r2SCAN+U+rVV10 predicts that monoclinic CsMgNiCl6 (C2) has a shortest Ni–Cl distance of 2.25 Å, a shortest Mg–Cl distance of 2.42 Å and a shortest Cs–Cl distance of 3.39 Å.
r2SCAN gives tetragonal Ba2CdAl7 (P-4m2) a NN Al–Al separation of 2.70 Å, a shortest Cd–Al distance of 2.76 Å and a shortest Ba–Al distance of 3.50 Å.
r2SCAN gives tetragonal YPt2Ge2 (P4/nmm) a shortest Pt–Ge distance of 2.42 Å and a shortest Y–Ge distance of 3.25 Å.
r2SCAN+rVV10 gives hexagonal Ce5Sb3 (P6_3/mcm) a shortest Ce–Sb distance of 3.19 Å and a NN Ce–Ce separation of 3.22 Å.